First-principles data

r²SCAN gives the beta-strontium orthosilicate (10-1) surface (2 O termination above O) an occupied surface-state energy relative to the VBM of 0.20 eV, an energy of the lowest unoccupied surface state below the CBM of 1.18 eV and a tensile surface stress τ averaged over in-plane directions of -0.3 N/m.